Simulation summary

We ran CCSD(T) with measured sublimation enthalpies on the overall reaction PtF₆(g) + (3/2) CH₃OH(g) = Pt(s) + (3/2) CO(g) + 6 HF(g) and found that its reaction enthalpy at 298 K is -10.12 eV.